amorphous Ga-Zn mixed oxide with a molar Ga-to-Zn ratio of 1:5, Zn atom (bonded to 3 O; to 4 O without the defect; 2.38 Å from the defect) at an O vacancy holding one H (charge +1; as H on metal; the missing O was bonded to 1 Ga and 3 Zn; nearest metals Zn at 1.9 Å, Ga at 2.0 Å, Zn at 2.0 Å, Zn at 2.4 Å and Zn at 3.1 Å)
functional: LAK on r2SCAN geometries
remark: such values missed their lab check; a learned potential made the glass
C_Q(⁶⁷Zn): 47.5 MHz

amorphous Ga-Zn mixed oxide with a molar Ga-to-Zn ratio of 1:1, Zn atom (bonded to 4 O; 3.96 Å from the defect) at an O vacancy holding one H (charge +1; as H on metal; the missing O was bonded to 1 Ga and 3 Zn; nearest metals Zn at 2.0 Å, Zn at 2.0 Å, Ga at 2.1 Å, Zn at 2.1 Å and Ga at 3.2 Å)
functional: r2SCAN meta-GGA
remark: such values missed their lab check; a learned potential made the glass
C_Q(⁶⁷Zn): -16.9 MHz
asymmetry parameter η of the electric field gradient tensor: 0.60

amorphous In-Zn oxide (In:Zn = 1:3), Zn atom (bonded to 5 O; 3.81 Å from the defect) at interstitial H (charge -1; as H on metal; nearest metals Zn at 1.6 Å, In at 1.9 Å, Zn at 2.7 Å, Zn at 3.0 Å and Zn at 3.1 Å)
functional: LAK on r2SCAN geometries
remark: such values missed their lab check; a learned potential made the glass; usually not the lowest form at this charge
C_Q(⁶⁷Zn): 7.1 MHz

amorphous Ga-Zn oxide (Ga:Zn = 1:2), Zn atom (bonded to 4 O; 2.76 Å from the defect) at an O vacancy (charge +2; the missing O was bonded to 1 Ga and 3 Zn; nearest metals Zn at 2.5 Å, Zn at 2.7 Å, Zn at 2.8 Å, Zn at 2.9 Å and Ga at 3.0 Å)
functional: r2SCAN meta-GGA
remark: such values missed their lab check; a learned potential made the glass; includes a lasting rearrangement of the glass
C_Q(⁶⁷Zn): 36.1 MHz
asymmetry parameter η of the electric field gradient tensor: 0.76

amorphous In-Ga-Zn oxide (In:Ga:Zn = 1:3:6), Zn atom (bonded to 4 O; 3.79 Å from the defect) at an O vacancy holding one H (charge -1; as H on metal; the missing O was bonded to 1 In, 1 Ga and 2 Zn; nearest metals Zn at 1.9 Å, Zn at 2.0 Å, Ga at 2.0 Å, In at 2.2 Å and Zn at 2.8 Å)
functional: HSE06 on r2SCAN geometries
remark: such values missed their lab check; a learned potential made the glass; it may ionize in a larger cell; metals trap two of the electrons, and in HSE06 such forms are almost never as stable as charge +1
C_Q(⁶⁷Zn): 27.6 MHz

amorphous In-Zn mixed oxide with a molar In-to-Zn ratio of 1:5, Zn atom (with a share of the trapped electrons; neighbours O at 1.95, 1.95 and 2.25 Å; nearest metal Zn at 2.35 Å; 2.14 Å from the defect) at an O vacancy holding one H (charge -1; as H on metal; the missing O was bonded to 1 In and 3 Zn; nearest metals Zn at 1.9 Å, Zn at 2.0 Å, Zn at 2.1 Å, In at 2.6 Å and Zn at 3.1 Å)
functional: LAK on r2SCAN geometries
remark: such values missed their lab check; a learned potential made the glass; metals trap two of the electrons, and in HSE06 such forms are almost never as stable as charge +1
C_Q(⁶⁷Zn): 32.6 MHz
asymmetry parameter η of the electric field gradient tensor: 0.83

amorphous In-Zn mixed oxide with a molar In-to-Zn ratio of 1:2, Zn atom (bonded to 4 O; 1.64 Å from the defect) at an O vacancy (charge +2; the missing O was bonded to 1 In and 3 Zn; nearest metals Zn at 1.6 Å, Zn at 2.2 Å, Zn at 2.2 Å, In at 3.2 Å and In at 3.3 Å)
functional: LAK on r2SCAN geometries
remark: such values missed their lab check; a learned potential made the glass; includes a lasting rearrangement of the glass
C_Q(⁶⁷Zn): 23.7 MHz